Task: estimate the r2SCAN+rVV10 result for C$_{10}$H$_{10}$FeN$_{4}$O$_{10}$ (P$\bar{1}$, triclinic).
Answer: net magnetization 0.14 T

Task: estimate the r2SCAN+U result for Cu$_{6}$RhF$_{12}$ (R$\bar{3}$, rhombohedral).
Answer: magnetization M 0.16 μB/atom

Task: estimate the r2SCAN+rVV10 shifted to the HSE06 gap result for Rb$_{2}$KInCl$_{4}$ (P2/m, monoclinic).
Answer: RI (long-wavelength limit) 1.71, ε$_{inf}$ 2.93, index of refraction at 589 nm 1.76, static electronic birefringence 0.004, birefringence Δn at 589 nm 0.003 and Abbe value 22

Q: What does r²SCAN give for La3Al3Si2 (Cmcm)?
A: The computed VBM–CBM gap is 0.00 eV.

Q: What does r²SCAN give for YMnAl (Pnma)?
A: The N(E$_{F}$) is 0.33 per eV per atom.

Task: estimate the r²SCAN result for Ti4InC2Te (P-6m2).
Answer: shortest Ti–C bond length 2.15 Å, shortest Ti–Te bond length 2.80 Å and shortest Ti–In bond length 3.04 Å

Q: What does r²SCAN give for La$_{6}$RuIr$_{2}$Au (R3, rhombohedral)?
A: The interband ε$_{2}$ averaged over 800–2500 nm is 33.

Q: What does r2SCAN+SOC give for AgGaI4 (I-4)?
A: The depth of the split-off band below the valence-band maximum is 0.79 eV, the spin-orbit-induced spin splitting in the valence band is 0.00 meV, the valence-band linear Rashba/Dresselhaus spin-splitting coefficient is 0.12 eV Å, the conduction-band spin splitting is 3 meV and the conduction band spin splitting parameter α$_{c}$ is 0.12 eV Å.